Calculations on SrTiOsO6 in C2 with r2SCAN shifted to the HSE06 gap yield a calculated absorption edge offset above Eg of 0.09 eV, a direct absorption edge (α = 10 μm⁻¹) of 2.49 eV, an absorption coefficient at 589 nm from direct transitions of 4.6 per μm and an ideal solar cell efficiency for a 0.5 μm thick absorber with direct absorption only of 22.5 %.
With r2SCAN shifted to the HSE06 gap, we obtain for Cr2SeS2 in Immm a calculated absorption edge offset above Eg of 0.19 eV, a direct absorption edge (α = 10 μm⁻¹) of 1.63 eV and an ideal solar cell efficiency for a 0.5 μm thick absorber with direct absorption only of 26.9 %.
Calculations on Tl2TbYS4 in P2/m with r2SCAN+rVV10 shifted to the HSE06 gap (remark: 4f levels left out) yield a calculated absorption edge offset above Eg of 1.21 eV, a direct absorption edge (α = 10 μm⁻¹) of 3.74 eV, an absorption coefficient at 589 nm from direct transitions of 0.00 per μm and an ideal solar cell efficiency for a 0.5 μm thick absorber with direct absorption only of 1.4 %.
With r2SCAN shifted to the HSE06 gap, we obtain for Ce2O2Te in I4/mmm a calculated absorption edge offset above Eg of 0.27 eV, a direct absorption edge (α = 10 μm⁻¹) of 2.97 eV, an absorption coefficient at 589 nm from direct transitions of 0.00 per μm and an ideal solar cell efficiency for a 0.5 μm thick absorber with direct absorption only of 7.3 %.